Task: estimate the DFT-HSE06 result for CsKPdH2 (space group R3m).
Answer: density 3.115 g/cm³, mean distance to the nearest neighbour 2.161 Å, lattice constant a 5.323 Å, lattice constant c 18.28 Å and mean distance from the K site to its 7 nearest neighbours 3.198 Å

Task: estimate the DFT-r2SCAN result for HfMo2VC4 (space group P4/mmm).
Answer: density 9.264 g/cm³, mean distance to the nearest neighbour 2.190 Å, lattice constant a 4.382 Å, lattice constant c 4.381 Å and mean distance from the Mo site to its 6 nearest neighbours 2.191 Å

Q: What does DFT-r2SCAN give for HfNbNiSi3 (space group Amm2)?
A: The density is 7.506 g/cm³, the mean distance to the nearest neighbour is 2.519 Å, the lattice constant a is 3.638 Å, the lattice constant b is 3.720 Å, the lattice constant c is 13.55 Å and the mean distance from the Nb site to its 10 nearest neighbours is 2.654 Å.

Q: What does DFT-r2SCAN give for Ga4SiGeTe2 (space group I-4)?
A: The density is 5.038 g/cm³, the mean distance to the nearest neighbour is 2.492 Å, the lattice constant a is 5.934 Å, the lattice constant c is 11.88 Å, the mean distance from Si to its 4 nearest neighbours is 2.403 Å and the mean distance from Ge to its 4 nearest neighbours is 2.435 Å.